First-principles data

compound & symmetry & system & method & remark & result \\
\hline
Nb5Se2 & I4/mmm & atomically thin sheet, 2-layer-thick film & LDA & - & calculated band gap 0.00 eV \\
Pd5SnTe2 & - & neutral Pd antisite on the Sn site in a sheet, pure-element reservoirs, 32-atom supercell & r²SCAN & doubtful & formation energy 2.12 eV \\